DFT results

| compound | symmetry | method | calculated density [g/cm³] | nearest-neighbor distance averaged over all atoms [Å] | a-axis lattice constant [Å] | c lattice constant [Å] | average distance from the Hg site to its 4 nearest neighbors [Å] |
|---|---|---|---|---|---|---|---|
| HgAl4As4Se | R3m, No. 160 | HSE06 hybrid DFT | 4.760 | 2.459 | 4.058 | 50.42 | 2.648 |